RuSbY (space group Pnma) / r²SCAN / permittivity at 633 nm (ε1): 6.9 / permittivity at 633 nm (ε2): 15
Co<sub>2</sub>Zn<sub>9</sub>Zr<sub>3</sub> (space group Immm) / r²SCAN / nearest neighbours (Zn–Zn): 2.43 Å / nearest neighbours (Co–Zn): 2.50 Å / nearest neighbours (Zr–Co): 2.66 Å / nearest neighbours (Zr–Zn): 2.91 Å
Co<sub>2</sub>La<sub>8</sub>Ru (space group C2/m) / r²SCAN / absorption of a small sphere in water (400 to 700 nm): 16 μm²/μm³ / absorption of a small sphere in water (700 to 1350 nm): 4.3 μm²/μm³
CsLiP<sub>2</sub>S<sub>8</sub>U (space group R-3c) / HSE / theoretical least direct gap: 2.72 eV